DFT results

| crystal | symmetry | functional | states at the Fermi level [per eV per atom] |
|---|---|---|---|
| Co$_{2}$Pd | Fd-3m, cubic | r²SCAN | 0.69 |
| TmPtAs | P6$_{3}$/mmc, hexagonal | r²SCAN | 0.20 |
| MoRhPt3 | Cm | r²SCAN | 0.74 |
| PtSn$_{4}$ | P4/nbm, tetragonal | r²SCAN | 0.45 |
| LaFeCoC$_{2}$ | I-4m2, tetragonal | r²SCAN | 0.38 |
| La$_{3}$GaI$_{3}$ | I4$_{1}$32, cubic | r²SCAN+rVV10 | 0.45 |
| AgScTe$_{3}$ | P2$_{1}$/m, monoclinic | r²SCAN+rVV10 | 0.084 |
| Ca$_{2}$Rh$_{4}$Ga$_{3}$Sn | P-4m2, tetragonal | r²SCAN | 0.46 |
| Ti$_{3}$NiRu$_{2}$ | P4/mmm, tetragonal | r²SCAN | 0.45 |
| BaRhIn | Pnma, orthorhombic | r²SCAN | 0.51 |
| dihafnium nitride | P-3m1, trigonal | r²SCAN | 0.71 |
| Ni12As5 | I4/m | r²SCAN | 0.59 |